| compound | symmetry | method | remark | magnetization M [μ_B/atom] | experiment |
|---|---|---|---|---|---|
| Al17Mo4S32 | P-42m | r²SCAN | the magnetic order is undecided | 0.02 | - |
| NaYTc2O6 | P21/m | r²SCAN | - | 0.00 | - |
| Cs2ZrMo3O12 | R32 | r²SCAN | - | 0.00 | - |
| Ca3Y2Te6 | R-3m | r²SCAN | - | 0.00 | - |
| MnRhIr2O5F3 | Pmn21 | r2SCAN+U | - | 0.00 | - |
| TlAlSiTe4 | P2 | HSEsol | - | 0.00 | - |
| MgMn2As2 | P42/nmc | r²SCAN | - | 0.00 | - |
| LiCH3 | I-43m | r²SCAN | - | 0.00 | - |
| Co2RuPd2 | I4/mmm | r²SCAN | - | 0.00 | - |
| Y2BiO4Cl | P4/mmm | HSE06+D3 | - | 0.00 | - |
| sodium nickel trifluoride | Pnma | GGA-PBE | - | 0.00 | NaNiF3 (phase not stated): saturation moment per atom 0.0118 μB (in a saturating field, 77 K, weak ferromagnetic moment of canted antiferromagnet) |
| YMgTa2N4 | Pnnm | r²SCAN | - | 0.00 | - |
| TlLuF4 | Pnma | HSE | - | 0.00 | - |
| Sc4Ru7SiAs5 | Amm2 | r²SCAN | - | 0.00 | - |
| dibismuth triselenide | R-3c | r²SCAN | - | 0.00 | - |
| Ta3Mn5Sn2 | R-3m | r²SCAN | - | 1.12 | - |